First-principles data

[HSE06] corundum (Al2O3), C atom occupying an Al lattice site neighboring a Si atom occupying an Al lattice site, charge -1, spin 1/2, about C1 symmetry, nucleus: O with 3 Al at 1.76 to 1.84 Å, 2.29 Å from the atom with the most spin: p-orbital spin population in the atom's PAW sphere = 0.075 electrons
[RPBE at r2SCAN's lattice] 4H-SiC [P6_3mc], S atom occupying a C lattice site neighboring a vanadium atom occupying a Si lattice site, 4H, q = +3, point group C3v: interatomic distance d_S–Si from the defect S, averaged over 3 adjacent Si atoms = 2.198 Å
[r²SCAN] amorphous 5:1:3 indium-gallium-zinc oxide, O atom (bonded to 1 Ga and 2 Zn; 2.95 Å from the defect) at an O vacancy holding two H (charge +2; as one H on metal and a hydroxyl; the missing O was bonded to 2 In, 1 Ga and 1 Zn; nearest metals In at 2.2 Å, Zn at 2.2 Å, In at 2.3 Å, Ga at 2.3 Å and In at 3.4 Å) (remark: such values missed their lab check; a learned potential made the glass): ¹⁷O quadrupolar coupling constant C_Q = 4.22 MHz, asymmetry parameter of the nuclear quadrupole interaction = 0.85
[r²SCAN] hexagonal titanium silicide Ti5Si3 [P6_3/mcm], diffusion of interstitial F (remark: not checked against measurements): diffusion barrier along [001] without ZPE correction = 1.87 eV, ZPE-corrected diffusion barrier along [001] = 1.87 eV
[r²SCAN] tetragonal rutile SnO2, S atom occupying an O lattice site, net magnetization 1 μB (q = +5), 0 μB (q = +4) (remark: one charge is never the lowest (negative U); the same atoms are lower as another defect; it has rearranged away from the named sites; an unsure charge correction; one charge would lose its carrier to a band; from an extrapolated curve; such values missed their lab check): ΔE_rel at q = +5, initial geometry q = +4 = 1.24 eV, Huang–Rhys factor for lattice relaxation after the charge-state change +4 → +5, evaluated in charge state +5 = 59
[r2SCAN+rVV10] Si0.5Ge0.5(100)-(2×1), with one F on each dimer atom, etch step (*Ge)2SiF2 + F2(g) → (*Ge)SiF3 + *GeF (F2 breaking the Si-Ge back bond; once the site has reacted with 1 F2), at a site where one Si atom starts bonded to F at 1.58, F at 1.59, Ge at 2.37, Ge at 2.37 Å, 1.22 nm² cell (remark: not checked against measurements; one random arrangement of the alloy): adsorption energy before reaction (negative if bound) = -0.23 eV
[LAK on r2SCAN geometries] amorphous In-Ga-Zn oxide (In:Ga:Zn = 1:2:1), O atom (bonded to 2 In and 2 Zn; 3.98 Å from the defect) at interstitial H (charge -1; as a hydroxyl; nearest metals Zn at 2.2 Å, Ga at 2.2 Å, In at 2.7 Å, Zn at 2.8 Å and Ga at 3.1 Å) (remark: such values missed their lab check; a learned potential made the glass; metals trap two of the electrons, and in HSE06 such forms are almost never as stable as charge +1): ¹⁷O quadrupolar coupling constant C_Q = -2.07 MHz
[PBEsol] hydroxylated α-cristobalite SiO2(101) (single silanols, 4.9 OH/nm²), band of the bend of OH bonded to Hf (mixed with the motion of the slab's own bonds; torsion of OH bonded to Si; one mode per cell) at the reacting site before the step Hf-O-H* + ZnEt2 → Hf-O-ZnEt* + C2H6 (earlier: HfCl4 binds at O-H and loses Cl as HCl, then H2O replaces the grafted group's Cl with OH, releasing HCl (three times)), simulation cell of 1.6 nm² (remark: such values missed their lab check in r2SCAN+rVV10; less sure, as it couples to atoms that were held): harmonic wavenumber = 645 cm⁻¹
[binary-encounter-Bethe (BEB) theory on Hartree-Fock orbitals with an ωB97M-V threshold] gaseous Si(NEt2)(OMe)2, name: (diethylamido)dimethoxosilicon (remark: this method missed its lab check): maximum total electron-impact ionization cross section = 23.8 Å²
[r²SCAN] monoclinic HfO2 [P21/c], Sn on Hf's site next to interstitial H, net spin 0 μB at charge -1 and 1 μB at charge -2, in a metastable form at charge -2 (remark: one charge is never the lowest (negative U); the pair isn't bound at some charges): ΔQ in the one-dimensional configuration coordinate diagram (-1/-2) = 1.96 amu^½ Å, ΔR_max between charge states -1 and -2 = 0.19 Å
[RPBE on r2SCAN geometries] Ti interstitial in a-Ir45Ta55, geometry-optimized from the largest cavities, site average (remark: not checked against measurements; a learned potential made the glass): solution energy with bulk titanium as the reference state = -0.12 eV, transition-state solution energy for the easiest hop, relative to bulk titanium = 1.30 eV
[rev-vdW-DF2] Cl loss from WCl5* to give WCl4* and Cl* on the Si-terminated (112) facet of tetragonal-phase WSi2 already carrying 5.6 I adatoms per nm², A = 1.24 nm² (remark: the layer has a lower arrangement that the search missed; the surface itself rearranges; the layer rearranges into a higher form than its reference, and a lower one may exist; may include a further rebuilding of the surface): d_TS(W-Cl), breaking bond = 3.55 Å, magnitude of the TS imaginary frequency with the slab atoms held fixed = 18 cm⁻¹, transition-state net Bader charge of the adsorbate = -0.62 e, ZPE(TS) − ZPE(reactant state) = 0.00 eV
[r2SCAN+rVV10] hydroxylated In2O3 (bixbyite) (111), 3.4 bridging OH/nm^2, reaction O-H* + Ti(OiPr)4 → O-Ti(OiPr)3* + iPrOH (first ligand exchange), surface supercell of 1.78 nm² (remark: this method missed its lab check on barriers; a more strongly bound state lies off this path): activation energy from the adsorbed state = 0.42 eV
[TASK] oxygen vacancy near the a-HfO2/a-InGaZnO4 interface, 0.8 Å from interface 1 on the amorphous InGaZnO4 side (remark: one site in one model; one charge is only metastable; a nearby site is lower; a lower state of another sort isn't counted; includes a wider rearrangement of the stack; a lower structure may be missing; the same calculation in HSE06 missed its lab check): thermodynamic charge-state transition energy (+2/+1) measured from the valence band top of amorphous InGaZnO4 = 3.77 eV
[harmonic transition-state theory on r2SCAN+rVV10//rev-vdW-DF2] reaction Rh(EtCp)(cod)* → Rh(cod)* + (EtCp)* on Rh(100), cod: 1,5-cyclooctadiene (remark: the same calculation in rev-vdW-DF2 missed its lab check on barriers; an adsorbed state has a lower form, perhaps behind a barrier; only an estimate, as no saddle converged): log₁₀ of the forward rate constant k_f (s⁻¹) at 200 °C = 10.0, log₁₀ of the forward rate constant k_f (s⁻¹) at 300 °C = 10.4, log₁₀ of the forward rate constant k_f (s⁻¹) at 400 °C = 10.7
[rev-vdW-DF2] subsurface interstitial Cl under the Al-terminated γ-TiAl(110) surface, indices of the four-atom cell, 1.5 Cl atoms/nm², most stable site 2.15 to 5 Å deep (remark: metastable, as a structure with a displaced host atom lies lower): h_Cl above the clean-surface top atomic plane = -5.41 Å, shortest Cl–Al distance = 2.15 Å, shortest Cl–Ti distance = 2.31 Å, Bader charge on Cl = -1.31 e